| Compound | Space group | Functional | Remark | Result |
|---|---|---|---|---|
| Ti4LaBa2LiO12 | I4/mmm, No. 139 | LDA | without LO-TO splitting | highest zone-center phonon frequency 844 cm-1 |
| BiAg2 | P6/mmm, No. 191 | r²SCAN | - | density of states within about 0.2 eV of the Fermi level 0.392 states/eV per atom; mean Fermi velocity 8.762 10⁵ m/s |